According to r2SCAN meta-GGA, hexagonal Ti6BP2 [P-62m] has a density of states within about 0.4 eV of the Fermi level of 0.417 states/eV per atom.
At the r2SCAN meta-GGA level, Al substituting for In (AlIn) in cubic Ag7In [Fm-3m] (1/4 substitution) shows a density of states within about 0.4 eV of the Fermi level of 0.230 states/eV per atom.
At the r2SCAN meta-GGA level, Ag substituting for Pb in Ca5Pb3 [P63/mcm] (1 in 12) shows a density of states within about 0.4 eV of the Fermi level of 0.484 states/eV per atom.
At the HSE06 hybrid DFT level, a neutral Pd vacancy (VPd) in cubic YPdAuIn [F-43m] (32 atoms per supercell) shows a density of states within about 0.4 eV of the Fermi level of 0.426 states/eV per atom.